First-principles data

rev-vdW-DF2 with HSE06 band edges predicts that Sn_{Al} in tetragonal AlInP2 (space group P-4m2, no. 115) (with the pure elements as reservoirs) (remark: not checked against measurements) has a formation energy with the Fermi level at midgap of 1.58 eV and a favoured charge state with the Fermi energy at the middle of the band gap of 1 e.
DFT-HSE06 predicts that interstitial Pd in MgZn7Se8 (space group F-43m) (an ordered alloy, with the pure elements as reservoirs) (remark: a lower state may be missing; a hybrid suits this metal reservoir poorly; not checked against measurements) has a formation energy with the Fermi level at midgap of 1.15 eV, a favoured charge state with the Fermi energy at the middle of the band gap of 0.00 e, a formation energy at the VBM for charge state +1 of 0.33 eV and a formation energy at the VBM for charge state 0 of 1.15 eV.
r²SCAN with HSE06 band edges predicts that Ir_{Ti} in tetragonal TiPbO3 (space group P4mm, no. 99) (with the pure elements as reservoirs) (remark: not checked against measurements) has a formation energy with the Fermi level at midgap of 8.60 eV and a favoured charge state with the Fermi energy at the middle of the band gap of -1 e.
r²SCAN with HSE06 band edges predicts that Cr_{B} in monoclinic Al7BN8 (space group Cm, no. 8) (an ordered alloy, in the growth that favours it most, with chemical potentials relative to the elements of -0.72 eV for Cr and -1.72 eV for B) (remark: the host itself is unstable; the chemical potentials are unsure; not checked against measurements) has a formation energy with the Fermi level at midgap of -0.83 eV.
r²SCAN with HSE06 band edges gives In_{Ga} in cubic AlGa7As8 (space group F-43m, no. 216) (an ordered alloy, on the 24g site with 4 As neighbours at a mean 2.46 Å, with the pure elements as reservoirs) (remark: not checked against measurements) a formation energy with the Fermi level at midgap of 0.30 eV and a favoured charge state with the Fermi energy at the middle of the band gap of 0.00 e.
r²SCAN+rVV10 with HSE06 band edges gives Sc_{In} in InSb-I (with the pure elements as reservoirs) (remark: an unsure finite-size correction; not checked against measurements) a formation energy with the Fermi level at midgap of -0.59 eV and a favoured charge state with the Fermi energy at the middle of the band gap of 0.00 e.
rev-vdW-DF2 with HSE06 band edges predicts that Au on Al's site in luzonite Ga3AlAs4 (space group P-43m) (an ordered alloy, with the pure elements as reservoirs) (remark: not checked against measurements) has a formation energy with the Fermi level at midgap of 2.40 eV and a favoured charge state with the Fermi energy at the middle of the band gap of -1 e.
r²SCAN+rVV10 with HSE06 band edges predicts that Pt_{i} in cubic In4AsP3 (space group P-43m, no. 215) (an ordered alloy, with the pure elements as reservoirs) (remark: a lower state may be missing; not checked against measurements) has a formation energy with the Fermi level at midgap of 1.39 eV and a favoured charge state with the Fermi energy at the middle of the band gap of 0.00 e.
r²SCAN with HSE06 band edges predicts that H_{S} in cubic Zn4SeS3 (space group P-43m, no. 215) (an ordered alloy, with the pure elements as reservoirs) (remark: not checked against measurements) has a formation energy with the Fermi level at midgap of 3.13 eV and a favoured charge state with the Fermi energy at the middle of the band gap of 1 e.
r²SCAN with HSE06 band edges predicts that Ge_{In} in cubic Al3InP4 (space group P-43m, no. 215) (an ordered alloy, with the pure elements as reservoirs) (remark: not checked against measurements) has a formation energy with the Fermi level at midgap of 0.67 eV and a favoured charge state with the Fermi energy at the middle of the band gap of 1 e.
r²SCAN+rVV10 with HSE06 band edges gives Rh_{Al} in tetragonal AlGaSb2 (space group P-4m2, no. 115) (an ordered alloy, with the pure elements as reservoirs) (remark: a lower state may be missing; not checked against measurements) a formation energy with the Fermi level at midgap of 1.69 eV and a favoured charge state with the Fermi energy at the middle of the band gap of 0.00 e.
rev-vdW-DF2 with HSE06 band edges gives Bi on Zn's site in zinc-blende ZnS (space group F-43m) (with the pure elements as reservoirs) (remark: not checked against measurements) a formation energy with the Fermi level at midgap of 2.68 eV and a favoured charge state with the Fermi energy at the middle of the band gap of 1 e.
r²SCAN with HSE06 band edges predicts that Zr_{Al} in Al2MgO4 spinel (space group Fd-3m, no. 227) (with the pure elements as reservoirs) (remark: not checked against measurements) has a formation energy with the Fermi level at midgap of 0.32 eV and a favoured charge state with the Fermi energy at the middle of the band gap of 1 e.
DFT-HSE06 predicts that K_{i} in orthorhombic Si2CN4 (space group Aea2, no. 41) (with the pure elements as reservoirs) (remark: a lower state may be missing; not checked against measurements) has a formation energy with the Fermi level at midgap of -0.60 eV, a favoured charge state with the Fermi energy at the middle of the band gap of 1 e and a formation energy at the VBM for charge state +1 of -3.49 eV.
r²SCAN+rVV10 with HSE06 band edges predicts that Co on Al's site in Al4Sb3As (space group P-43m) (an ordered alloy, with the pure elements as reservoirs) (remark: not checked against measurements) has a formation energy with the Fermi level at midgap of 1.78 eV and a favoured charge state with the Fermi energy at the middle of the band gap of -1 e.
rev-vdW-DF2 with HSE06 band edges gives Pd_{i} in β-MoSi2 (space group P6_222, no. 180) (with the pure elements as reservoirs) (remark: an unsure finite-size correction; a lower state may be missing; not checked against measurements) a formation energy with the Fermi level at midgap of 4.44 eV and a favoured charge state with the Fermi energy at the middle of the band gap of 0.00 e.
rev-vdW-DF2 with HSE06 band edges gives Gd_{Bi} in monoclinic BiSbTe3 (space group P2/m, no. 10) (an ordered alloy, with the pure elements as reservoirs) (remark: an unsure finite-size correction; the guest's 4f shell is frozen; not checked against measurements) a formation energy with the Fermi level at midgap of -2.75 eV and a favoured charge state with the Fermi energy at the middle of the band gap of 0.00 e.
rev-vdW-DF2 with HSE06 band edges predicts that Er on Ta's site in ferroelectric LiTaO3 (space group R3c) (with the pure elements as reservoirs) (remark: the guest's 4f shell is frozen; not checked against measurements) has a formation energy with the Fermi level at midgap of 1.61 eV and a favoured charge state with the Fermi energy at the middle of the band gap of -2 e.
r²SCAN+rVV10 with HSE06 band edges predicts that Ge_{Bi} in rhombohedral Bi2Se3 (space group R-3m, no. 166) (with the pure elements as reservoirs) (remark: not checked against measurements) has a formation energy with the Fermi level at midgap of 0.90 eV and a favoured charge state with the Fermi energy at the middle of the band gap of -1 e.
DFT-HSE06 gives Be_{Hf} in CdI2-type HfS2 (with the pure elements as reservoirs) (remark: a hybrid suits this metal reservoir poorly; not checked against measurements) a formation energy with the Fermi level at midgap of 5.12 eV, a favoured charge state with the Fermi energy at the middle of the band gap of -2 e, a formation energy at the VBM for charge state 0 of 5.28 eV and a formation energy at the VBM for charge state -2 of 6.98 eV.
rev-vdW-DF2 with HSE06 band edges gives Re on Pb's site in galena (PbS) (space group Fm-3m) (with the pure elements as reservoirs) (remark: not checked against measurements) a formation energy with the Fermi level at midgap of 2.62 eV and a favoured charge state with the Fermi energy at the middle of the band gap of 2 e.
DFT-HSE06 predicts that Br_{O} in zircon-type HfSiO4 (with the pure elements as reservoirs) (remark: not checked against measurements) has a formation energy with the Fermi level at midgap of 6.95 eV, a favoured charge state with the Fermi energy at the middle of the band gap of 1 e, a formation energy at the VBM for charge state +1 of 3.33 eV and a formation energy at the VBM for charge state -1 of 13.27 eV.
rev-vdW-DF2 with HSE06 band edges predicts that Cd_{Ti} in tetragonal TiBaO3 (with the pure elements as reservoirs) (remark: the perfect host is probably unstable at 0 K; not checked against measurements) has a formation energy with the Fermi level at midgap of 7.46 eV and a favoured charge state with the Fermi energy at the middle of the band gap of -2 e.
r²SCAN+rVV10 with HSE06 band edges gives Re_{Bi} in rhombohedral Bi2Te3 (space group R-3m, no. 166) (with the pure elements as reservoirs) (remark: not checked against measurements) a formation energy with the Fermi level at midgap of 2.24 eV and a favoured charge state with the Fermi energy at the middle of the band gap of 1 e.
DFT-HSE06 predicts that C on S's site in Ge4SeS3 (space group P-1) (an ordered alloy, on the 2i site with 3 Ge neighbours at a mean 2.43 Å, with the pure elements as reservoirs) (remark: not checked against measurements) has a formation energy with the Fermi level at midgap of 3.31 eV, a favoured charge state with the Fermi energy at the middle of the band gap of -2 e, a formation energy at the VBM for charge state +4 of 3.99 eV, a formation energy at the VBM for charge state 0 of 4.18 eV, a formation energy at the VBM for charge state -1 of 4.50 eV and a formation energy at the VBM for charge state -2 of 4.94 eV.
r²SCAN with HSE06 band edges predicts that Rh_{In} in cubic Al3InAs4 (space group P-43m, no. 215) (an ordered alloy, with the pure elements as reservoirs) (remark: not checked against measurements) has a formation energy with the Fermi level at midgap of 2.04 eV and a favoured charge state with the Fermi energy at the middle of the band gap of -1 e.
r²SCAN+rVV10 with HSE06 band edges gives interstitial Ni in orthorhombic Sb2Se3 (space group Pnma) (with the pure elements as reservoirs) (remark: a lower state may be missing; not checked against measurements) a formation energy with the Fermi level at midgap of 0.51 eV and a favoured charge state with the Fermi energy at the middle of the band gap of 0.00 e.
DFT-HSE06 gives Ga_{Mg} in orthorhombic ZnMgO2 (space group Pmc2_1, no. 26) (an ordered alloy, with the pure elements as reservoirs) (remark: not checked against measurements) a formation energy with the Fermi level at midgap of 0.60 eV, a favoured charge state with the Fermi energy at the middle of the band gap of 1 e and a formation energy at the VBM for charge state +1 of -1.33 eV.
r²SCAN with HSE06 band edges gives Si_{O} in β-Ga2O3 (space group C2/m, no. 12) (on the 4i site with 3 Ga neighbours at a mean 1.87 Å, with the pure elements as reservoirs) (remark: a lower state may be missing; an unsure finite-size correction; not checked against measurements) a formation energy with the Fermi level at midgap of 2.74 eV and a favoured charge state with the Fermi energy at the middle of the band gap of 4 e.
rev-vdW-DF2 with HSE06 band edges predicts that Hf on La's site in cubic La2O3 (space group Ia-3) (on the 8a site with 6 O neighbours at a mean 2.45 Å, with the pure elements as reservoirs) (remark: a lower state may be missing; not checked against measurements) has a formation energy with the Fermi level at midgap of -0.50 eV and a favoured charge state with the Fermi energy at the middle of the band gap of 1 e.
DFT-HSE06 gives Pb_{Sb} in orthorhombic Sb2S3 (on the 4c site with 6 S neighbours at a mean 2.84 Å, with the pure elements as reservoirs) (remark: not checked against measurements) a formation energy with the Fermi level at midgap of -0.51 eV, a favoured charge state with the Fermi energy at the middle of the band gap of -1 e, a formation energy at the VBM for charge state +1 of -0.47 eV and a formation energy at the VBM for charge state -1 of 0.41 eV.
DFT-HSE06 predicts that Ba_{Sc} in bixbyite Sc2O3 (on the 8a site with 6 O neighbours at a mean 2.12 Å, with the pure elements as reservoirs) (remark: a hybrid suits this metal reservoir poorly; not checked against measurements) has a formation energy with the Fermi level at midgap of 5.53 eV, a favoured charge state with the Fermi energy at the middle of the band gap of -1 e, a formation energy at the VBM for charge state +1 of 6.00 eV and a formation energy at the VBM for charge state -1 of 8.39 eV.